| crystal | symmetry | system | functional | remark | ΔE‡_diss from H2(g) (r²SCAN) [eV] |
|---|---|---|---|---|---|
| V-phase Ti4Ni4Si7 | - | (100) facet | r²SCAN | on (100), with the saddle 0.25 eV below the gas | 0.00 |
| MgNi3B2 | P6222 | (10-10) surface | the study of a molecule's splitting in DFT (r2SCAN, on a path from the gas that only a learned potential relaxed) | on the MgNi side of (10−10) | 0.00 |